When an O atom (bonded to 1 In, 1 Ga and 2 Zn; to 1 In and 2 Zn without the defect; 3.12 Å from the defect) at interstitial H (charge +1; as a hydroxyl; nearest metals Zn at 2.5 Å, Zn at 2.6 Å, In at 2.8 Å, In at 2.8 Å and In at 3.2 Å) in amorphous indium gallium zinc oxide with an atomic ratio of In:Ga:Zn = 2:1:2 is calculated with LAK on r2SCAN geometries (remark: such values missed their lab check; a learned potential made the glass; includes a lasting rearrangement of the glass), the quadrupole coupling C_Q of ¹⁷O is -2.72 MHz.